Calculated properties

SmCrGe₃ (0001) in P6₃/mmc, hexagonal, SmGe₃-terminated, with Cr beneath; r2SCAN meta-GGA; E_vac − E_F: 4.1 eV